Relaxed structures from a DFT study of N on O's site in HfO2 (Pca21); at a 3-fold site of O

They can include metastable forms, forms that only their symmetry keeps from distorting, and reference structures, such as a clean host or a free molecule. Many lattices were held, and may come from another functional. Learned potentials proposed many of the starting structures, and made any amorphous part.

A supercell with the defect (32 Hf, 1 N and 63 O atoms, charge +3), relaxed in r2SCAN:
96
Lattice="10.4922 0 0 0 5.0301 10.1176 5.2461 -10.0602 0" pbc="T T T"
Hf 5.4 -8.884 0.009
Hf 8.039 -6.203 0.003
Hf 10.631 -3.868 0.036
O 11.821 -5.369 1.238
O 4.004 -4.837 1.215
O 4.026 0.111 1.243
O 6.626 -5.221 1.26
O 9.249 -4.847 1.293
O 1.416 -0.221 1.276
O 6.686 -0.175 1.254
O 9.285 0.186 1.267
O 5.962 -7.92 1.828
O 8.587 -7.228 1.817
O 13.826 -7.191 1.77
O 5.918 -2.845 1.801
O 8.586 -2.183 1.81
O 11.17 -7.947 1.851
O 11.261 -2.913 1.879
O 3.305 -2.153 2.215
Hf 12.954 -4.089 2.4
Hf 5.084 -6.228 2.511
Hf 10.29 -6.23 2.548
Hf 7.678 -3.862 2.522
Hf 10.332 -1.199 2.524
Hf 5.227 -1.07 2.48
Hf 2.457 1.147 2.539
Hf 7.742 1.191 2.525
N 3.03 -2.36 3.621
O 6.474 -5.276 3.795
O 11.726 -5.034 3.821
O 3.849 -4.89 3.768
O 9.027 -4.857 3.816
O 1.224 -0.213 3.831
O 6.504 -0.196 3.803
O 3.936 0.233 3.793
O 9.102 0.173 3.801
O 4.356 -2.301 4.239
O 12.417 -7.849 4.311
O 15.042 -7.203 4.337
O 7.084 -2.836 4.32
O 9.855 -2.21 4.325
O 9.822 -7.139 4.406
O 1.956 2.103 4.377
Hf 8.016 -6.252 5.087
Hf 13.291 -6.2 5.085
Hf 5.459 -3.974 5.068
Hf 10.498 -3.946 5.134
Hf 8.068 -1.183 5.061
Hf 5.468 1.212 5.058
Hf 10.639 1.185 5.076
Hf 2.797 -0.897 5.188
O 6.626 -5.224 6.326
O 11.86 -5.221 6.329
O 14.493 -4.822 6.313
O 6.668 -0.193 6.306
O 9.279 0.178 6.336
O 4.048 0.268 6.332
O 9.23 -4.866 6.361
O 11.879 -0.107 6.389
O 11.282 -2.783 6.687
O 5.946 -2.849 6.82
O 8.62 -2.204 6.836
O 3.334 -2.135 6.805
O 0.697 2.201 6.897
O 5.952 2.159 6.898
O 8.568 2.866 6.867
O 3.307 2.9 6.952
Hf 10.333 -6.226 7.639
Hf 15.537 -6.201 7.6
Hf 7.67 -3.825 7.591
Hf 12.942 -3.846 7.566
Hf 5.095 -1.165 7.585
Hf 10.335 -1.163 7.598
Hf 7.709 1.159 7.594
Hf 2.433 1.24 7.679
O 9.082 -4.802 8.841
O 14.327 -4.826 8.847
O 6.485 -0.206 8.843
O 3.858 0.192 8.833
O 6.467 -5.224 8.851
O 11.707 -5.202 8.857
O 11.702 -0.16 8.871
O 9.091 0.193 8.867
O 12.37 -2.841 9.332
O 7.152 -2.864 9.399
O 4.534 -2.181 9.365
O 9.78 -2.17 9.377
O 7.16 2.175 9.392
O 9.803 2.868 9.416
O 1.943 2.157 9.526
O 4.509 2.89 9.495
Hf 2.744 3.954 10.041
Hf 10.655 -3.84 10.116
Hf 13.285 -1.193 10.051
Hf 5.439 1.173 10.092
Hf 8.059 3.858 10.107

A supercell with the defect (32 Hf, 1 N and 63 O atoms, charge +3), relaxed in HSE06:
96
Lattice="10.4922 0 0 0 5.0301 10.1176 5.2461 -10.0602 0" pbc="T T T"
Hf 5.397 -8.878 0.016
Hf 10.655 -8.865 0.002
Hf 8.036 -6.205 0.009
Hf 10.629 -3.865 0.043
O 11.83 -5.359 1.243
O 4.005 -4.838 1.224
O 4.038 0.098 1.239
O 6.633 -5.211 1.264
O 9.256 -4.856 1.295
O 1.427 -0.208 1.277
O 6.694 -0.167 1.259
O 9.295 0.176 1.269
O 5.97 -7.909 1.817
O 11.181 -7.937 1.837
O 8.597 -7.238 1.805
O 13.836 -7.201 1.757
O 5.927 -2.831 1.787
O 8.595 -2.193 1.799
O 11.27 -2.904 1.865
O 3.309 -2.156 2.244
Hf 12.955 -4.086 2.413
Hf 5.082 -6.231 2.52
Hf 10.29 -6.233 2.55
Hf 7.679 -3.859 2.53
Hf 10.333 -1.203 2.53
Hf 5.233 -1.067 2.483
Hf 2.457 1.151 2.545
Hf 7.744 1.196 2.53
N 3.052 -2.365 3.631
O 6.462 -5.265 3.8
O 11.713 -5.021 3.822
O 3.838 -4.905 3.775
O 9.019 -4.867 3.821
O 1.222 -0.211 3.835
O 6.499 -0.184 3.805
O 3.931 0.228 3.795
O 9.096 0.163 3.802
O 4.353 -2.309 4.232
O 12.409 -7.838 4.299
O 15.034 -7.219 4.324
O 7.08 -2.827 4.31
O 9.852 -2.221 4.313
O 9.813 -7.15 4.392
O 1.947 2.113 4.363
Hf 8.017 -6.257 5.092
Hf 13.293 -6.207 5.094
Hf 5.462 -3.971 5.08
Hf 10.493 -3.946 5.144
Hf 8.068 -1.184 5.066
Hf 5.469 1.216 5.063
Hf 10.643 1.184 5.081
Hf 2.803 -0.899 5.193
O 6.637 -5.212 6.328
O 11.871 -5.212 6.33
O 14.506 -4.836 6.319
O 6.682 -0.183 6.309
O 9.293 0.167 6.338
O 4.065 0.251 6.331
O 9.24 -4.879 6.365
O 11.894 -0.098 6.39
O 11.286 -2.777 6.68
O 5.955 -2.84 6.813
O 8.629 -2.216 6.821
O 3.341 -2.146 6.795
O 0.706 2.213 6.883
O 5.961 2.17 6.885
O 3.318 2.885 6.936
O 8.579 2.853 6.857
Hf 10.333 -6.233 7.646
Hf 15.536 -6.207 7.608
Hf 7.671 -3.819 7.596
Hf 12.941 -3.842 7.57
Hf 5.093 -1.169 7.591
Hf 10.336 -1.168 7.603
Hf 7.708 1.161 7.601
Hf 2.431 1.245 7.687
O 9.068 -4.812 8.842
O 14.314 -4.837 8.85
O 6.471 -0.194 8.846
O 3.844 0.182 8.836
O 6.457 -5.215 8.857
O 11.693 -5.192 8.86
O 11.689 -0.15 8.874
O 9.078 0.181 8.869
O 12.36 -2.829 9.319
O 7.142 -2.853 9.387
O 4.523 -2.19 9.355
O 9.769 -2.181 9.365
O 7.146 2.186 9.38
O 9.79 2.856 9.405
O 1.927 2.174 9.506
O 4.494 2.878 9.482
Hf 2.738 3.96 10.039
Hf 13.282 -1.196 10.058
Hf 5.437 1.177 10.1
Hf 8.057 3.853 10.114

A supercell with the defect (32 Hf, 1 N and 63 O atoms, charge +3), relaxed in PBEsol:
96
Lattice="10.4922 0 0 0 5.0301 10.1176 5.2461 -10.0602 0" pbc="T T T"
Hf 5.401 -8.884 0.007
Hf 8.04 -6.201 0.001
Hf 10.632 -3.868 0.035
O 11.817 -5.374 1.241
O 4.006 -4.837 1.216
O 4.024 0.111 1.246
O 6.625 -5.221 1.264
O 9.248 -4.846 1.298
O 1.416 -0.223 1.28
O 6.688 -0.174 1.256
O 9.285 0.187 1.272
O 5.962 -7.922 1.827
O 8.588 -7.227 1.814
O 13.826 -7.189 1.768
O 5.92 -2.845 1.797
O 8.587 -2.182 1.807
O 11.17 -7.951 1.852
O 11.262 -2.914 1.876
O 3.31 -2.157 2.216
Hf 12.953 -4.09 2.399
Hf 5.083 -6.226 2.507
Hf 10.289 -6.23 2.547
Hf 7.676 -3.862 2.52
Hf 10.33 -1.199 2.522
Hf 5.231 -1.068 2.479
Hf 2.456 1.145 2.537
Hf 7.742 1.192 2.523
N 3.035 -2.354 3.616
O 6.477 -5.281 3.799
O 11.728 -5.038 3.827
O 3.852 -4.884 3.773
O 9.026 -4.857 3.82
O 1.223 -0.215 3.833
O 6.508 -0.196 3.808
O 3.94 0.233 3.795
O 9.104 0.174 3.805
O 4.35 -2.302 4.237
O 12.418 -7.85 4.31
O 15.041 -7.2 4.334
O 7.08 -2.836 4.316
O 9.852 -2.21 4.324
O 9.821 -7.138 4.405
O 1.959 2.097 4.376
Hf 8.016 -6.253 5.086
Hf 13.292 -6.198 5.082
Hf 5.46 -3.977 5.065
Hf 10.498 -3.948 5.135
Hf 8.071 -1.183 5.059
Hf 5.47 1.211 5.056
Hf 10.64 1.184 5.073
Hf 2.798 -0.895 5.187
O 6.625 -5.225 6.331
O 11.859 -5.221 6.334
O 14.492 -4.82 6.319
O 6.666 -0.195 6.31
O 9.277 0.18 6.34
O 4.048 0.273 6.337
O 9.228 -4.866 6.367
O 11.875 -0.109 6.393
O 11.279 -2.785 6.689
O 5.947 -2.849 6.816
O 8.62 -2.201 6.834
O 3.333 -2.133 6.805
O 0.698 2.201 6.892
O 5.952 2.158 6.896
O 8.568 2.868 6.864
O 3.307 2.903 6.951
Hf 10.333 -6.226 7.638
Hf 15.535 -6.2 7.597
Hf 7.667 -3.824 7.589
Hf 12.94 -3.845 7.566
Hf 5.093 -1.163 7.582
Hf 10.334 -1.162 7.597
Hf 7.708 1.158 7.591
Hf 2.432 1.241 7.677
O 9.084 -4.798 8.845
O 6.487 -0.207 8.847
O 3.86 0.195 8.837
O 6.467 -5.225 8.855
O 11.709 -5.203 8.863
O 14.329 -4.824 8.852
O 11.703 -0.16 8.876
O 9.092 0.195 8.871
O 12.369 -2.841 9.332
O 7.152 -2.866 9.398
O 4.533 -2.18 9.362
O 9.779 -2.168 9.376
O 7.16 2.174 9.388
O 9.803 2.869 9.412
O 1.942 2.157 9.523
O 4.508 2.892 9.492
Hf 13.287 -1.191 10.049
Hf 2.745 3.957 10.039
Hf 10.655 -3.84 10.115
Hf 5.44 1.173 10.088
Hf 8.061 3.858 10.104

A supercell with the defect (32 Hf, 1 N and 63 O atoms, charge +3), relaxed in RPBE:
96
Lattice="10.4922 0 0 0 5.0301 10.1176 5.2461 -10.0602 0" pbc="T T T"
Hf 5.404 -8.889 0
Hf 10.633 -3.869 0.028
O 11.807 -5.389 1.232
O 4.001 -4.831 1.202
O 6.675 -0.188 1.244
O 4.009 0.123 1.242
O 6.615 -5.237 1.253
O 9.239 -4.835 1.286
O 1.405 -0.24 1.268
O 9.271 0.2 1.261
O 5.947 -7.943 1.849
O 8.572 -7.213 1.836
O 13.809 -7.175 1.789
O 5.897 -2.868 1.821
O 8.568 -2.165 1.826
O 11.152 -7.968 1.876
O 11.239 -2.933 1.898
O 3.284 -2.141 2.217
Hf 12.952 -4.09 2.383
Hf 5.085 -6.227 2.499
Hf 10.289 -6.229 2.545
Hf 7.676 -3.864 2.51
Hf 10.33 -1.197 2.513
Hf 5.222 -1.075 2.473
Hf 2.457 1.14 2.531
Hf 7.739 1.187 2.516
N 3.012 -2.368 3.628
O 6.492 -5.294 3.787
O 11.745 -5.051 3.82
O 3.863 -4.875 3.758
O 9.04 -4.843 3.807
O 1.228 -0.224 3.823
O 6.513 -0.216 3.8
O 3.947 0.238 3.79
O 9.113 0.188 3.796
O 12.435 -7.87 4.33
O 7.093 -2.849 4.331
O 4.344 -2.296 4.255
O 9.869 -2.191 4.34
O 15.059 -7.179 4.359
O 9.842 -7.118 4.431
O 1.979 2.08 4.402
Hf 8.018 -6.249 5.079
Hf 13.29 -6.194 5.072
Hf 5.459 -3.981 5.051
Hf 10.509 -3.943 5.118
Hf 8.072 -1.183 5.051
Hf 5.469 1.208 5.051
Hf 10.638 1.185 5.067
Hf 2.788 -0.895 5.185
O 6.612 -5.24 6.319
O 11.849 -5.23 6.324
O 14.478 -4.802 6.305
O 6.651 -0.208 6.299
O 9.264 0.195 6.33
O 4.03 0.292 6.332
O 9.221 -4.843 6.352
O 11.86 -0.117 6.387
O 11.283 -2.785 6.686
O 5.934 -2.862 6.827
O 3.325 -2.118 6.825
O 8.608 -2.183 6.854
O 5.936 2.141 6.919
O 0.682 2.183 6.92
O 8.549 2.888 6.886
O 3.288 2.93 6.98
Hf 10.337 -6.219 7.627
Hf 15.535 -6.196 7.587
Hf 7.668 -3.826 7.581
Hf 12.942 -3.846 7.56
Hf 5.096 -1.161 7.575
Hf 10.334 -1.16 7.591
Hf 7.71 1.157 7.584
Hf 2.436 1.24 7.672
O 6.481 -5.237 8.839
O 9.103 -4.784 8.834
O 14.345 -4.809 8.841
O 6.503 -0.222 8.837
O 3.877 0.207 8.827
O 11.725 -5.216 8.851
O 11.719 -0.174 8.867
O 9.108 0.208 8.861
O 7.17 -2.884 9.417
O 12.383 -2.858 9.351
O 4.552 -2.166 9.382
O 9.797 -2.155 9.392
O 7.182 2.155 9.412
O 9.826 2.888 9.434
O 4.532 2.912 9.513
O 1.97 2.131 9.56
Hf 13.29 -1.19 10.042
Hf 2.75 3.953 10.03
Hf 10.655 -3.845 10.111
Hf 8.043 -1.17 10.112
Hf 5.441 1.172 10.08
Hf 8.062 3.861 10.096
